First-principles data

At the HSE06 level, the (11-20) surface of VNiGa [P63/mmc] (4.1 Å film) shows an E_vac − E_F of 4.86 eV.